- Al3 Sn1 Ti1 W1 [Fdd2]: DFT (PBEsol) (remark: doubtful: the cell and its end members may not have kept one structure) alloy formation enthalpy from the Fdd2 parent compounds TiWSn4 and TiWAl4 40.69 meV atom⁻¹